Simulation summary

crystal & symmetry & theory & result \\
\hline
InPt$_4$Er & F$\bar{4}$3m, cubic & r2SCAN meta-GGA & field gradient Vzz (Pt) -31.4 ×10²¹ V/m²; field gradient's asymmetry (Pt) 0.00 \\
CuPtPdHf & I$\bar{4}$m2, tetragonal & r2SCAN meta-GGA & field gradient Vzz (Hf) -8.32 ×10²¹ V/m²; quadrupole coupling size (Hf) 678 MHz; highest NQR line (Hf) 145 MHz \\